With DFT (PBEsol), we obtain for strontium magnesium zinc germanide (Sr₄MgZn₃Ge₄) [Pmm2, orthorhombic] a density of states N(E) averaged over approximately EF ± 0.4 eV of 0.248 states/eV per atom and an energy relative to the ordered Imm2 structure of 1.011 meV atom⁻¹.
With HSE06+BSE, we obtain for Ca3Sc3Sn2TaO14 [P321] (at 12 GPa) an Eb^exc of the direct-exciton ground state of 0.621 eV, a lowest optically allowed excitonic transition energy of 4.269 eV and a n_BSE(589 nm) of 2.041.